DFT results

Formula; Space group; Case; Functional; Result
rhombohedral ordered W₀.₈₇₅Mo₀.₁₂₅; No. 166; neutral antisite molybdenum on the tungsten sublattice (Mo_W) (site 1 of 3), 32-atom supercell; HSE06; density of states within about 0.4 eV of the Fermi level 0.341 states/eV per atom
cubic BaOsO₃; No. 221; osmium-site ruthenium (Ru_Os), site fraction 1/7; r2SCAN; "density of states within about 0.4 eV of the Fermi level 0.327 states/eV per atom; spin polarisation near the Fermi level -29.07 %; net spin moment of the cell 13.21 μB; largest spin moment on one atom 1.088 μB"
tetragonal IrPdNi₂Si₂; No. 99; -; BLYP; density of states within about 0.4 eV of the Fermi level 0.382 states/eV per atom
tetragonal ordered Hf₀.₈Zr₀.₂C; No. 139; neutral hydrogen interstitial defect (Hᵢ), 50-atom supercell; r2SCAN+SOC; density of states within about 0.4 eV of the Fermi level 0.116 states/eV per atom
B2 PdAl; Pm-3m; Fe substituting for Pd, 1 in 16; PBEsol; "density of states within about 0.4 eV of the Fermi level 0.363 states/eV per atom; spin polarisation near the Fermi level -0.58 %; net spin moment of the cell 0.553 μB; largest spin moment on one atom 0.645 μB"
hexagonal MgLaSn; No. 194; tin-site bismuth (Bi_Sn), site fraction 1/12; r2SCAN; density of states within about 0.4 eV of the Fermi level 0.298 states/eV per atom
Ti2Zr2MoC5; R3m; neutral Zr-on-Ti antisite (site 2 of 2), 40-atom cell; PBEsol; density of states within about 0.4 eV of the Fermi level 0.257 states/eV per atom
tetragonal YSi₂; -; yttrium-site zirconium (Zr_Y), site fraction 1/10; r2SCAN; density of states within about 0.4 eV of the Fermi level 0.406 states/eV per atom
Ti3SiC; Pnma; -; PBEsol; "density of states within about 0.4 eV of the Fermi level 0.629 states/eV per atom; shear modulus (Hill average) 118.7 GPa; Young's modulus (Hill average) 289.4 GPa; Poisson's ratio (Hill average) 0.219; longitudinal speed of sound in a polycrystal 8.430 km/s; transverse speed of sound in a polycrystal 5.059 km/s"
La2Au4Al3Si; P-4m2; neutral Au vacancy (site 1 of 3), 30-atom cell; OFR2; density of states within about 0.4 eV of the Fermi level 0.510 states/eV per atom
Mg2Cu3Si; P63/mmc; -; TM; density of states within about 0.4 eV of the Fermi level 0.232 states/eV per atom
Sc4ZrZn; P4/mmm; -; BEEF-vdW; density of states within about 0.4 eV of the Fermi level 1.383 states/eV per atom
Sc2AgAl2; P4/mbm; neutral Ag-on-Sc antisite, 30-atom cell; HSE06; density of states within about 0.4 eV of the Fermi level 0.505 states/eV per atom
Mn2CoPd2Ni3; Pmm2; neutral Ni vacancy (next to 4 Mn, 2 Ni and 6 Pd), 32-atom cell; r2SCAN; "density of states within about 0.4 eV of the Fermi level 0.610 states/eV per atom; spin polarisation near the Fermi level -47.85 %; net spin moment of the cell 48.92 μB; largest spin moment on one atom 4.032 μB"
rhombohedral Co₃PtPd; No. 160; -; r2SCAN; "density of states within about 0.4 eV of the Fermi level 0.907 states/eV per atom; spin polarisation near the Fermi level -68.00 %; largest spin moment on one atom 2.112 μB"
rhombohedral Ta₃W; No. 166; -; vdW-DF-C09; density of states within about 0.4 eV of the Fermi level 1.055 states/eV per atom